r²SCAN-D4//ωB97X-D3(BJ) predicts that the gas-phase dissociative ionization e⁻ + SbMe2(NHtBu) → SbMe(NHtBu)⁺ + CH3 + 2 e⁻ (remark: not checked against measurements) has a thermochemical threshold energy at 0 K of 8.54 eV.
HSE06 predicts that substitutional Mn on the Ti site (Mn$_{\mathrm{Ti}}$) in rutile TiO$_2$ (charge -2, spin 5/2, about D2h symmetry, nucleus: Ti with 6 O at 1.87 to 1.99 Å, 3.56 Å from the atom with the most spin, mean of 4 alike) has a net spin on the atom (in its Voronoi cell) of 0.029 electrons, a net p spin on the atom (in its PAW sphere) of 0.001 electrons and a net d spin on the atom (in its PAW sphere) of 0.029 electrons.